3C-SiC (space group F-43m, cubic), N_i defect, neutral, 1 unpaired electron, 1e20 defects/cm³ by HSE06 (partly with r²SCAN force constants) + T-matrix and Boltzmann transport (remark: the same calculation in r2SCAN missed its lab check; leaves out scattering by the defect's spin or reorientation; from a small supercell, whose images affect the defect strongly) -> average inverse relaxation time for phonon-defect scattering at 2 THz (force-constant change ΔK only) 0.34 ns⁻¹, average inverse relaxation time for phonon-defect scattering at 3 THz (force-constant change ΔK only) 2.2 ns⁻¹, average inverse relaxation time for phonon-defect scattering at 4 THz (force-constant change ΔK only) 11 ns⁻¹, average inverse relaxation time for phonon-defect scattering at 6 THz (force-constant change ΔK only) 190 ns⁻¹, average inverse relaxation time for phonon-defect scattering at 8 THz (force-constant change ΔK only) 110 ns⁻¹, average inverse relaxation time for phonon-defect scattering at 12 THz (force-constant change ΔK only) 70 ns⁻¹
β-Ga2O3 (space group C2/m), Sc on Ga's site, octahedral Ga site, neutral, 1e20 defects/cm³ by PBEsol (partly with r²SCAN force constants) + T-matrix and Boltzmann transport (remark: the same calculation in r2SCAN missed its lab check) -> average inverse relaxation time for phonon-defect scattering at 1.5 THz (force-constant change ΔK only) 0.32 ns⁻¹, average inverse relaxation time for phonon-defect scattering at 2 THz (force-constant change ΔK only) 1.3 ns⁻¹, average inverse relaxation time for phonon-defect scattering at 3 THz (force-constant change ΔK only) 14 ns⁻¹, average inverse relaxation time for phonon-defect scattering at 4 THz (force-constant change ΔK only) 20 ns⁻¹, average inverse relaxation time for phonon-defect scattering at 6 THz (force-constant change ΔK only) 12 ns⁻¹
cubic diamond (C), H_C defect, charge +1, H relaxed off the site, no free-carrier scattering, 1e20 defects/cm³ by HSE06 (partly with r²SCAN force constants) + T-matrix and Boltzmann transport (remark: the same calculation in r2SCAN missed its lab check on dopants that give free carriers; from a small supercell, whose images affect the defect strongly) -> average inverse relaxation time for phonon-defect scattering at 4 THz (force-constant change ΔK only) 0.59 ns⁻¹, average inverse relaxation time for phonon-defect scattering at 6 THz (force-constant change ΔK only) 3.9 ns⁻¹, average inverse relaxation time for phonon-defect scattering at 8 THz (force-constant change ΔK only) 31 ns⁻¹, average inverse relaxation time for phonon-defect scattering at 12 THz (force-constant change ΔK only) 110 ns⁻¹, average inverse relaxation time for phonon-defect scattering at 16 THz (force-constant change ΔK only) 190 ns⁻¹, average inverse relaxation time for phonon-defect scattering at 24 THz (force-constant change ΔK only) 120 ns⁻¹